Computed values

1. Ga2AlInO6 (R3): DFT-PBE computed Eg 2.4 eV
2. Al3GaSbAs3 (R3m): revPBE computed Eg 0.6 eV